PBEsol+U gives rhombohedral Na4ZnAsP (R3m, No. 160) a ΔH_mix relative to Na4ZnAs2 (R-3m) and Na4ZnP2 (R-3m) of 1.360 meV per atom.